DFT-LDA gives CrV₃Zr₂ [R3̄m] a DOS within ~0.2 eV of EF of 1.413 states/eV per atom.